Simulation summary

compound, case, theory, remark, electronic contribution to the reaction energy [eV], Gibbs free energy change at 200 °C for gaseous reactants and products each at 1 bar [eV], Gibbs free energy change at 300 °C for gaseous reactants and products each at 1 bar [eV], Gibbs free energy change at 400 °C for gaseous reactants and products each at 1 bar [eV]
reaction Cu(hfac)(vtms)(g) + 2 Al(C2H5)3(g) → CuAl2(s) + vtms(g) + 3/5 CHCCHCCF2(g) + 6 C2H4(g) + 2 CO(g) + 1/2 H2(g) + 24/5 HF(g), "hfac: hexafluoroacetylacetonate, vtms: vinyltrimethylsilane, SiC5H12", optB88-vdW//rev-vdW-DF2, "this method missed its lab check, putting depositions too far uphill", 7.41, -1.83, -3.58, -5.31
reaction 3 WOF4(g) + 3 CO(g) → W(s) + 2 WF6(g) + 3 CO2(g), -, r2SCAN+rVV10//rev-vdW-DF2, "this method missed its lab check, putting depositions too far uphill", -1.84, -0.45, -0.21, 0.04
the reaction Ru(CH2CHCHCH2)(CO)3(g) + 4 HCHO(g) → Ru(s) + 2 C2H2(g) + 7 CO(g) + 5 H2(g), -, r2SCAN+rVV10//rev-vdW-DF2, "this method missed its lab check, putting depositions too far uphill", 9.34, 2.25, 1.02, -0.21
the reaction Ni(acac)2(g) + Si2H6(g) → Ni(s) + 2 SiH3OC(CH3)(CHC(CH3)(O))(g), acac: acetylacetonate, RPBE//rev-vdW-DF2, "this method missed its lab check, putting depositions too far uphill", -0.56, -0.61, -0.63, -0.65
reaction TiCpCl3(g) + Si3H8(g) → TiSi2(s) + CpH(g) + SiCl2(g) + 3 H2(g) + HCl(g), -, RPBE//rev-vdW-DF2, "this method missed its lab check, putting depositions too far uphill", 2.56, 0.20, -0.25, -0.70
reaction Pt(CH3)2(cod)(g) + 11 H2(g) → Pt(s) + 10 CH4(g), "cod: 1,5-cyclooctadiene", RPBE//rev-vdW-DF2, "this method missed its lab check, putting depositions too far uphill", -11.25, -9.32, -9.23, -9.10
reaction Ir(EtCp)(cod)(g) + 30 HCOOH(g) → Ir(s) + 45 CO(g) + 51/2 H2(g) + 15 H2O(g), "cod: 1,5-cyclooctadiene", rev-vdW-DF2, "this method missed its lab check, putting depositions too far uphill", 49.40, 4.51, -3.23, -10.99
reaction 2 Ni(iPr-dad)2(g) + 3 Al(CH3)3(g) → Ni2Al3(s) + 11 CH3CCH(g) + 8 HCN(g) + 39/2 H2(g), "iPr-dad: 1,4-diisopropyl-1,4-diazabutadiene", rev-vdW-DF2, "this method missed its lab check, putting depositions too far uphill", 38.21, 10.03, 5.25, 0.44
the reaction Co(CH2CHCH2)(CO)3(g) + 3 HCOOH(g) → Co(s) + 9 CO(g) + 11/2 H2(g), -, RPBE//rev-vdW-DF2, "this method missed its lab check, putting depositions too far uphill", 8.44, 0.03, -1.41, -2.84
reaction Ni(CH2CHCH2)Cp(g) + 13 AlH(CH3)2(g) → NiAl3(s) + Al(CH2CHCH2)(CH3)2(g) + AlCp(g) + 8 Al(CH3)3(g) + 13/2 H2(g), -, RPBE//rev-vdW-DF2, "this method missed its lab check, putting depositions too far uphill", -6.73, -6.63, -6.68, -6.71
reaction 4 Ti(CH3)Cl3(g) → Ti(s) + 3 TiCl4(g) + 4 CH3(g), -, optB88-vdW//rev-vdW-DF2, "this method missed its lab check, putting depositions too far uphill", 7.15, 5.08, 4.70, 4.34
overall reaction HfCl₄(g) + (3/2) Si₂H₆(g) = HfSi(s) + 2 SiCl₂(g) + (9/2) H₂(g), -, rev-vdW-DF2, "this method missed its lab check, putting depositions too far uphill", 3.17, 0.72, 0.27, -0.19
reaction 3 MoO2Br2(g) + (CH3)3CNH2(g) → MoN(s) + 2 MoOBr3(g) + 4 CO(g) + 11/2 H2(g), -, r2SCAN+rVV10//rev-vdW-DF2, "this method missed its lab check, putting depositions too far uphill", 9.03, 2.73, 1.69, 0.64
the reaction 2 MoOCl4(g) + 2 SiH3CH3(g) → MoSi2(s) + MoO2Cl2(g) + 3 Cl2(g) + 3 H2(g) + 2 CH3(g), -, rev-vdW-DF2, "this method missed its lab check, putting depositions too far uphill", 8.87, 5.54, 4.94, 4.33
reaction Cu(hfac)2(g) + 4 O2(g) + 2 NH3(g) → Cu(s) + Hhfac(g) + 5 CO2(g) + N2(g) + 6 HF(g), "Hhfac: hexafluoroacetylacetone (enol), hfac: hexafluoroacetylacetonate", RPBE//rev-vdW-DF2, "this method missed its lab check, putting depositions too far uphill", -19.50, -23.93, -24.79, -25.66
reaction MoCp(CO)2(NO)(g) + 8/3 O3(g) → Mo(s) + 4 CO2(g) + 3 CO(g) + 5/2 H2(g) + 1/2 N2(g), -, RPBE//rev-vdW-DF2, "this method missed its lab check, putting depositions too far uphill", -18.29, -22.86, -23.70, -24.55